cubic Mo-Al compound Mo₃Al in Pm3̄n, free-standing [111] NW (diameter 0.74 nm), 24-atom Al₆Mo₁₈ repeat unit; RPBE on rescaled r2SCAN geometries (remark: functionals differ widely on its moments); DOS at EF 0.799 states/(eV atom)
cubic nickel silicide NiSi₂ in Fm3̄m, random distribution of Al on the Si sublattice, 5.8 defects per 100 lattice sites, i.e. 9% of the Si sublattice; LDA on PBEsol geometries; DOS at EF 0.27 states/(eV atom)
hexagonal Re in P6₃/mmc, free-standing [101̄0] NW (diameter 1.05 nm), periodic cell containing 28 atoms; PBEsol + non-self-consistent spin-orbit coupling on rescaled r2SCAN geometries (remark: functionals differ widely on its moments); DOS at EF 1.02 states/(eV atom)
tetragonal molybdenum silicide MoSi₂ in I4/mmm, self-supporting film (orientation (101), thickness 1.19 nm), slab of 12 atomic layers cleaved to leave Si 0.99 Å above the underlying Mo plane on each face, upper face carrying an ordered array of 7.4 H adatoms per nm²; DFT (r2SCAN); Fermi-level DOS normalized per conductor atom 0.305 states/(eV atom)
cubic Ni-Al compound NiAl in Pm3̄m, random distribution of Ru on the Ni sublattice, 6.1 defects per 100 lattice sites, i.e. 12% of the Ni sublattice; r2SCAN on PBEsol geometries; DOS at EF 0.43 states/(eV atom)
Rh in Fm-3m, randomly placed Pt atoms on Rh sites, 5.8 per 100 lattice sites; LDA on PBEsol geometries; DOS at EF 1.2 states/(eV atom)
hexagonal Os in P6₃/mmc, self-supporting film (orientation (0001), thickness 0.65 nm), 3-atomic-layer slab, ordered N adsorption on the top side at a coverage of 7.7 × 10¹⁴ atoms/cm²; DFT (r2SCAN); Fermi-level DOS normalized per conductor atom 0.842 states/(eV atom)
Ti₄₈Si₁₂O₄₀ in the amorphous state, structure obtained by quenching the liquid; r2SCAN on PBEsol geometries (remark: a learned potential made the glass); density of states at the Fermi energy N(EF) 0.48 states/(eV atom)